[PBE] InAlO3 (P63/mmc): hole mass (harmonic mean over directions) = 1.494 m_e